First-principles data

r2SCAN predicts that B2 RhZn has a ΔH_f of -0.4 eV per atom.
r2SCAN predicts that the (102) Cu₂BeSnTe₄ surface (I4̄, No. 82) has an E_vac − E_VBM (semilocal DFT) of 5.11 eV and an electron affinity E_ea calculated with a semilocal XC functional of 4.86 eV.
r2SCAN gives BiScTe₃ (R3m, No. 160) an atomic volume of 33 Å^3/atom.
r2SCAN predicts that the (111) NaCuTe surface (P4/nmm, No. 129) has an E_surf of 0.2 J/m2.